Simulation summary

According to HSE06 on r2SCAN geometries, an In atom (with a share of the trapped electrons; neighbours O at 2.10, 2.13 and 2.27 Å; nearest metal In at 2.98 Å; 2.0 Å from the defect) at an O vacancy holding one H (charge -1; as H on metal; the missing O was bonded to 4 In; nearest metals In at 1.9 Å, In at 2.0 Å, In at 2.3 Å, In at 2.3 Å and Ga at 3.5 Å) in In-Ga-Zn oxide (amorphous, 3:1:2 metal atomic ratio) (remark: such values missed their lab check, which had only other elements; a learned potential made the glass; metals trap two of the electrons, and in HSE06 such forms are almost never as stable as charge +1; the sign means little, as η is near 1) has a ¹¹⁵In nuclear quadrupole coupling constant (C_Q) of -280 MHz and an electric field gradient asymmetry parameter of 0.95.
At the LAK on r2SCAN geometries level, an In atom (bonded to 6 O at 2.05 to 2.56 Å) in InGaZnO4 in a low-density amorphous state at 5.24 g/cm³ (defect-free, melt-quenched sample 5) (remark: such values missed their lab check, which had only other elements; a learned potential made the glass) shows a ¹¹⁵In nuclear quadrupole coupling constant (C_Q) of -250 MHz.